Relaxed structures from a DFT study of an extra F atom in amorphous TiN

They can include metastable forms, forms that only their symmetry keeps from distorting, and reference structures, such as a clean host or a free molecule. Many lattices were held, and may come from another functional. Learned potentials proposed many of the starting structures, and made any amorphous part.

A cell of the glass with one added F atom (1 F, 60 N and 60 Ti atoms), relaxed in r2SCAN:
121
Lattice="11.0382 0.2259 -0.02 0.2262 10.638 0.0944 -0.0245 0.095 10.9159" pbc="T T T"
Ti 9.217 7.755 0.216
N 7.21 9.029 0.334
N 3.517 0.807 0.439
Ti 6.324 4.578 0.366
Ti 3.272 7.938 0.37
Ti 5.314 10.039 0.374
N 2.166 4.038 0.484
N 10.226 5.951 0.596
N 9.707 9.687 0.643
N 1.559 8.759 0.702
Ti 10.085 1.013 0.849
Ti 1.318 5.793 0.849
N 5.159 3.004 0.933
Ti 2.019 10.668 1.012
N 10.673 3.023 1.155
Ti 6.442 7.379 1.325
N 7.9 3.986 1.498
Ti 3.819 4.511 1.546
N 4.759 8.449 1.668
N 2.9 6.387 1.843
Ti 11.121 9.032 1.937
Ti 7.898 10.117 1.972
Ti 6.725 2.371 2.108
Ti 4.149 1.638 2.166
N 5.892 0.435 2.321
Ti 1.307 3.291 2.272
N 5.545 5.469 2.268
N 8.541 1.363 2.353
N 8.092 7.027 2.369
Ti 9.974 6.27 2.532
N 0.651 10.632 2.473
Ti 9.446 3.13 2.59
N 0.784 5.076 2.753
N 3.255 3.379 3.034
Ti 7.382 5.086 3.027
Ti 4.287 6.88 3.02
Ti 4.843 9.63 3.217
N 10.909 7.829 3.489
Ti 9.94 0.459 3.596
Ti 1.606 6.672 3.653
N 2.889 8.387 3.746
N 3.375 0.563 3.75
N 8.695 9.696 3.787
N 9.293 4.781 3.85
N 0.519 2.335 3.955
N 6.711 3.188 4.031
Ti 7.474 8.216 4.05
Ti 4.819 4.164 4.142
Ti 7.288 0.929 4.237
Ti 2.04 10.025 4.337
Ti 2.627 2.385 4.591
Ti 0.207 4.294 4.581
F 6.824 6.292 4.691
N 3.884 5.978 4.797
N 5.541 8.854 4.895
N 8.96 1.563 5.12
Ti 10.127 8.725 5.082
N 11.198 10.452 5.234
Ti 8.515 3.551 5.279
N 1.103 5.892 5.322
N 4.427 2.498 5.484
Ti 3.791 8.028 5.501
Ti 4.279 0.307 5.675
Ti 10.826 1.938 5.663
N 8.336 8.158 5.952
N 6.343 0.482 6.137
N 2.773 9.695 6.086
Ti 6.194 2.529 6.195
N 2.082 3.465 6.156
N 10.292 3.987 6.313
Ti 2.779 5.55 6.42
N 7.203 4.352 6.54
Ti 7.657 6.351 6.576
Ti 6.536 8.974 6.627
Ti 10.828 6.144 6.761
N 11.084 8.145 6.879
Ti 8.269 0.449 7.004
Ti 0.639 9.835 7.116
N 3.182 7.352 7.326
Ti 3.614 2.783 7.395
N 0.62 1.283 7.456
N 3.622 0.671 7.665
N 8.455 2.205 7.671
Ti 0.798 3.371 7.663
N 6.298 6.851 7.849
Ti 8.924 4.099 7.936
N 3.958 4.835 7.927
N 9.137 6.198 7.92
Ti 3.516 9.265 7.946
Ti 5.574 0.465 8.147
Ti 5.903 4.551 8.053
N 1.108 5.392 8.097
Ti 9.357 8.383 8.092
N 5.481 2.556 8.172
N 7.449 9.639 8.315
N 9.954 10.318 8.431
Ti 1.4 7.408 8.498
Ti 1.923 0.846 8.809
N 1.793 9.429 8.813
Ti 10.067 1.582 8.903
Ti 4.402 6.75 8.894
N 2.455 2.756 9.103
N 10.448 3.664 9.247
Ti 7.219 2.317 9.268
Ti 7.657 6.153 9.343
Ti 2.532 4.771 9.399
N 7.414 4.248 9.508
Ti 10.478 5.845 9.548
Ti 6.454 8.37 9.491
N 10.684 7.836 9.634
N 4.521 8.823 9.745
Ti 0.179 9.479 10.021
Ti 8.233 10.426 10.039
N 6.014 0.879 10.094
N 2.701 6.617 10.069
Ti 4.493 2.213 10.23
N 0.554 0.841 10.377
N 8.67 1.751 10.467
Ti 0.856 2.875 10.514
N 6.087 6.582 10.542
Ti 9.064 3.739 10.807

A cell of the glass with one added F atom (1 F, 60 N and 60 Ti atoms), relaxed in r2SCAN:
121
Lattice="10.8722 -0.0837 -0.251 -0.084 10.8625 -0.0064 -0.2548 -0.0073 11.0238" pbc="T T T"
N 6.994 6.091 -0.117
N 0.874 8.45 0.15
Ti 5.529 4.753 0.333
Ti 7.347 10.5 0.407
N -0.017 0.618 0.514
N 5.67 0.461 0.633
Ti 10.191 2.498 0.659
N 3.562 3.796 0.719
Ti 10.318 9.427 0.652
Ti 4.194 1.817 0.755
N 9.384 4.445 0.753
N 8.379 1.563 0.914
N 1.492 5.807 0.923
Ti 2.686 9.129 1.078
N 9.355 7.638 1.236
Ti 5.329 7.673 1.18
N 5.933 2.995 1.347
N 2.695 0.345 1.395
Ti 1.803 3.941 1.471
Ti 8.099 6.116 1.634
Ti 7.824 3.393 1.828
N 4.825 5.87 1.965
Ti 0.277 6.916 1.951
Ti 0.917 0.602 2.355
N 4.286 9.087 2.413
N 6.885 7.64 2.451
N 1.803 7.975 2.473
N 10.141 10.088 2.525
Ti 6.072 1.199 2.591
Ti 4.507 3.874 2.633
Ti 2.954 6.307 2.556
Ti 8.947 0.812 2.732
N 0.445 2.586 2.705
N 7.329 10.384 2.675
Ti 8.539 8.761 2.763
N 4.083 1.999 3.119
Ti 3.672 0.052 3.162
Ti 10.026 3.921 3.348
N 2.632 4.447 3.306
N 8.021 5.112 3.38
N 7.595 2.163 3.491
Ti 5.903 9.142 3.503
Ti 6.139 6.119 3.62
N -0.112 5.867 3.667
Ti 2.235 2.579 3.922
N 1.771 10.642 4.002
Ti 2.465 8.614 4.21
N 5.486 0.218 4.43
N 5.469 4.319 4.385
Ti 9.24 6.361 4.638
N 3.179 6.769 4.559
N 8.921 8.283 4.589
Ti -0.117 9.918 4.647
Ti 7.361 3.648 4.665
N 9.384 0.449 4.89
Ti 7.378 0.747 5.025
N 6.072 7.645 4.996
N 0.814 8.193 5.023
Ti 1.151 6.242 5.125
Ti 4.871 2.334 5.24
N 9.484 3.523 5.22
Ti 3.61 4.843 5.152
N 1.417 2.01 5.588
Ti 10.438 1.921 5.776
Ti 2.295 0.15 5.946
Ti 4.385 7.559 5.934
N 3.456 9.299 6.013
N 6.885 2.352 6.138
Ti 7.463 8.384 6.218
N 1.951 4.84 6.332
N 10.406 6.251 6.289
F 7.725 5.224 6.376
Ti 5.006 10.523 6.443
N 0.418 10.392 6.62
N 3.92 1.264 6.676
N 7.153 10.339 6.726
N 4.33 3.997 6.823
Ti 9.286 10.424 6.836
Ti 2.5 2.899 6.944
Ti 0.207 8.27 6.87
Ti 8.56 3.478 7.216
N 9.297 8.463 7.37
N 9.368 1.523 7.623
Ti 0.457 4.936 7.602
Ti 8.781 6.545 7.717
Ti 7.361 1.318 7.814
N 4.109 7.231 7.807
Ti 3.261 5.482 7.92
N 6.968 7.584 8.175
Ti 3.191 8.921 8.188
Ti 5.243 3.61 8.46
N 9.676 4.382 8.529
N 1.243 8.376 8.549
N 4.871 10.194 8.477
Ti 1.077 10.609 8.473
Ti 3.654 0.986 8.644
N 1.808 1.853 8.7
Ti 6.81 9.581 8.712
N 7.162 3.254 8.824
Ti -0.041 2.621 8.92
N 1.584 5.45 9.175
Ti 10.297 8.383 9.227
Ti 5.327 7.054 9.429
N 4.567 5.125 9.459
Ti 9.438 0.41 9.627
N 7.303 0.535 9.595
N 9.39 6.641 9.589
N 4.583 2.321 9.784
N 2.61 10.423 9.787
Ti 2.596 3.529 9.86
Ti 8.057 4.65 10.019
N 8.764 9.467 10.129
Ti 1.837 7.148 10.282
Ti -0.07 5.023 10.405
Ti 4.513 9.904 10.408
Ti 7.937 7.663 10.486
Ti 6.561 2.121 10.555
N 3.573 7.967 10.619
N 6.131 8.734 10.644
Ti 1.477 1.053 10.727
N 0.722 3.15 10.776
